DFT results

At the DFT-HSE06 level, orthorhombic Ca₂MgSbAs (#36) shows a theoretical direct band gap of 1.78 eV, a theoretical SOC-corrected band gap of 1.50 eV and a theoretical smallest direct gap including spin–orbit coupling (SOC) of 1.65 eV.

At the DFT-HSE06 level, tetragonal Ba₂Cu₃ScO₆ (#123) shows a theoretical direct band gap of 3.23 eV.

At the DFT-HSE06 level, tetragonal Zr₂Pt₂GaSb (#122) shows a theoretical direct band gap of 1.41 eV, a theoretical SOC-corrected band gap of 1.28 eV and a theoretical smallest direct gap including spin–orbit coupling (SOC) of 1.28 eV.

At the DFT-HSE06 level, triclinic Sr₃CaBi₂O₉ (#2) shows a theoretical direct band gap of 2.34 eV, a theoretical SOC-corrected band gap of 2.30 eV and a theoretical smallest direct gap including spin–orbit coupling (SOC) of 2.38 eV.

According to DFT-HSE06, trigonal BaLaPuO₆ (#163) has a theoretical direct band gap of 3.26 eV.

According to DFT-HSE06, orthorhombic MgHfN₂ (#62) has a theoretical direct band gap of 2.73 eV, a theoretical SOC-corrected band gap of 2.64 eV and a theoretical smallest direct gap including spin–orbit coupling (SOC) of 2.73 eV.

According to DFT-HSE06, monoclinic TlSrTiCl₆ (#9) has a theoretical direct band gap of 2.67 eV and a theoretical SOC-corrected band gap of 2.61 eV.

At the DFT-HSE06 level, trigonal Rb₃Mg₂MnCl₉ (#164) shows a theoretical direct band gap of 5.37 eV.

According to DFT-HSE06, monoclinic NaErSi₂O₆ (#15) (remark: 4f levels left out) has a theoretical direct band gap of 6.79 eV.

At the DFT-HSE06 level, trigonal CsYZnCl₆ (#149) shows a theoretical direct band gap of 5.85 eV and a theoretical SOC-corrected band gap of 5.82 eV.

At the DFT-HSE06 level, Rb3Ag2ZnF9 (P-3m1) shows a theoretical direct band gap of 0.50 eV.

At the DFT-HSE06 level, C16H12MnN8 (C2/c) shows a theoretical direct band gap of 3.82 eV.

At the GW (G₀W₀@r2SCAN) level, orthorhombic AuInSnS₃ (#63) shows a theoretical direct band gap of 1.50 eV, a QP weight at the VBM of 0.77, a quasiparticle weight at the conduction band minimum of 0.79, a theoretical SOC-corrected band gap of 1.38 eV and a theoretical smallest direct gap including spin–orbit coupling (SOC) of 1.46 eV.

According to GW (G₀W₀@r2SCAN), Sr2GeO4 (Ama2) has a theoretical direct band gap of 5.95 eV, a QP weight at the VBM of 0.79, a quasiparticle weight at the conduction band minimum of 0.85, a theoretical SOC-corrected band gap of 5.95 eV and a theoretical smallest direct gap including spin–orbit coupling (SOC) of 5.95 eV.

According to DFT-HSE06, C30H37NO6 (P1) has a theoretical direct band gap of 3.92 eV and a theoretical SOC-corrected band gap of 3.92 eV.

At the DFT-HSE06 level, orthorhombic Cs₃OsO₅ (#63) shows a theoretical direct band gap of 1.47 eV.

According to DFT-HSE06, C3H14Cl5N (Cc) has a theoretical direct band gap of 7.25 eV and a theoretical SOC-corrected band gap of 7.23 eV.

At the DFT-HSE06 level, monoclinic Cu₂PdBr₈ (#12) shows a theoretical direct band gap of 0.76 eV, a theoretical SOC-corrected band gap of 0.55 eV and a theoretical smallest direct gap including spin–orbit coupling (SOC) of 0.74 eV.

According to DFT-HSE06, monoclinic K₂HoYTe₄ (#10) (remark: 4f levels left out) has a theoretical direct band gap of 1.94 eV, a theoretical SOC-corrected band gap of 1.64 eV and a theoretical smallest direct gap including spin–orbit coupling (SOC) of 1.64 eV.

At the DFT-HSE06 level, monoclinic K₂CeSbSe₄ (#10) shows a theoretical direct band gap of 1.92 eV.

According to DFT-HSE06, rhombohedral CsIn₂NpCl₆ (#146) has a theoretical direct band gap of 3.66 eV.

At the DFT-HSE06 level, ilmenite NaSbO₃ (#148) shows a theoretical direct band gap of 4.86 eV, a theoretical SOC-corrected band gap of 4.69 eV and a theoretical smallest direct gap including spin–orbit coupling (SOC) of 4.85 eV. Measurements on it find a band gap of 3.6 eV (ilmenite).

According to DFT-HSE06, Cs2KYbBr6 (Fm-3m) has a theoretical direct band gap of 2.83 eV.

At the DFT-r2SCAN level, rhombohedral Na₃MnIn₃S₈ (#166) shows a theoretical direct band gap of 1.12 eV.